Calculated properties

r2SCAN shifted to the HSE06 gap predicts that BaCu2O8V2 (I-42d, #122) has an ordinary refractive index at 589 nm of 2.12 and a nc(589 nm) of 2.13.